{"compound": "RaMg2S3(010)", "space_group": "Immm, orthorhombic", "system": "t_film = 10.4 Å", "method": "GGA-PBEsol", "electron affinity [eV]": 2.69}
{"compound": "ScInN2(010)", "space_group": "Pmc21, orthorhombic", "system": "t_film = 12.2 Å", "method": "r²SCAN", "electron affinity [eV]": 3.84}
{"compound": "NaBeSb(11-20)", "space_group": "P63/mmc, hexagonal", "system": "t_film = 6.2 Å", "method": "TASK", "electron affinity [eV]": 2.83}
{"compound": "Bi2Sb2S3Se3", "space_group": "Pmc21, orthorhombic", "system": "2D slab, layer number N = 1", "method": "r2SCAN+D3(BJ)", "remark": "doubtful", "electron affinity [eV]": 4.53}
{"compound": "Ca2H3Br(11-20)", "space_group": "P-3m1, trigonal", "system": "t_film = 11.6 Å", "method": "GGA-PBEsol", "electron affinity [eV]": 1.32}
{"compound": "beta-Ge3N4", "space_group": "P63/m", "system": "(0001) surface, 7.7 Å film", "method": "LAK", "electron affinity [eV]": 4.73}
{"compound": "Sn2S3", "system": "point defect Vac_Sn^0 (6-fold site) in a sheet, 30-atom supercell", "method": "TPSS", "remark": "doubtful", "electron affinity [eV]": 4.37}
{"compound": "AgCoCl3", "space_group": "Cmc21", "system": "sheet, 1 layer", "method": "r2SCAN+D3(BJ)", "remark": "not the ground state", "electron affinity [eV]": 5.09}
{"compound": "LaTaN2O(010)", "space_group": "Pbcm, orthorhombic", "system": "t_film = 5.6 Å", "method": "GGA-PBEsol", "electron affinity [eV]": 2.28}
{"compound": "BaSr2Sc2O6(101)", "space_group": "I4/mmm, tetragonal", "system": "t_film = 8.0 Å", "method": "r²SCAN", "electron affinity [eV]": 1.32}
{"compound": "FePb2C6N6", "space_group": "P-3", "system": "sheet, 1 layer", "method": "r²SCAN", "electron affinity [eV]": 0.82}
{"compound": "hexagonal BaBr2(10-10)", "system": "t_film = 14.6 Å", "method": "vdW-DF-cx", "electron affinity [eV]": 2.25}
{"compound": "InGa4PAs4(11-20)", "space_group": "R3m, rhombohedral", "system": "t_film = 6.0 Å", "method": "GGA-PBEsol", "electron affinity [eV]": 4.83}
{"compound": "HgGeSe(010)", "space_group": "P21/m, monoclinic", "system": "t_film = 9.9 Å", "method": "r²SCAN", "electron affinity [eV]": 4.04}
{"compound": "NaCdAs", "space_group": "F-43m", "system": "(110) surface, 4.6 Å film", "method": "r²SCAN", "electron affinity [eV]": 2.61}
{"compound": "wurtzite-derived BeSiN2(100)", "system": "t_film = 12.4 Å", "method": "r²SCAN", "electron affinity [eV]": 3.08}